hybrid DFT (HSE06) predicts that ordered SrSe0.8Te0.2 (I4/m) has a lowest optical-branch frequency at the BZ center (negative for an imaginary mode) of 65.44 cm-1. vdW-DF3-opt1 gives copper mercury indium selenide (CuHg2InSe4) (Cm) a lowest optical-branch frequency at the BZ center (negative for an imaginary mode) of 16.58 cm-1.